DFT results

Crystal; Symmetry; System; experimental value; Method; Remark; Result
NaW3O9; P6/mmm; -; -; PBE; -; average volume per atom 14.2 A^3/atom
BN; F-43m; +1.5% uniaxial strain along [111]; -; CHGNet 0.3.0 (machine-learned potential); -; wavenumber of the lowest-lying optical phonon at the Brillouin zone centre (negative if imaginary) 745.2 cm^-1
InGaZnO4; R3m; -; -; PET-OMAD-S (machine-learned potential); -; average volume per atom 11.7 A^3/atom
MoSeTe; -; freestanding sheet, under an in-plane biaxial strain of +2.4%; -; r2SCAN; doubtful; CBM depth below vacuum 4.71 eV
B2CoMnPt2; Cm, no. 8; -; -; PBEsol; -; average distance from the Pt site to its 15 nearest neighbors 2.645 Å
CHfNZr; R3m, no. 160; -; -; LDA; -; E_f -1.78 eV per atom
Hg2SeTe; R3m, no. 160; -; -; CHGNet 0.3.0 (machine-learned potential); without LO-TO splitting; top zone-centre optical mode 102 cm^-1
MgZn; Fd-3m, no. 227; -; -; PBE; -; "DOS within ~0.2 eV of EF 0.350 states/eV per atom; ⟨vF⟩ 12.21 10⁵ m/s"
CdMnS2; Cm, no. 8; -; -; PBEsol; -; average volume per atom 22.3 A^3/atom
As4In5P; I-4m2, no. 119; +1.5% uniaxial strain parallel to [110]; -; GFN1-xTB (tight binding); -; "E_strain 0.580 meV atom⁻¹; σ_uniaxial (tensile > 0) 0.457 GPa"
Ni3PdPt4Si8; Pm, no. 6; -; -; MACE-MPA-0 (machine-learned potential); without LO-TO splitting; top zone-centre optical mode 409 cm^-1
carbon (C); Fd-3m, no. 227; -; density = 3.51 g/cm³ (diamond, 298 K, type I), a = 3.57 Å (diamond, natural diamond); r2SCAN; -; "density ρ 3.527 g/cc; average nearest-neighbor distance 1.543 Å; a-axis lattice constant 3.563 Å; average distance from the C site to its 4 nearest neighbors 1.543 Å"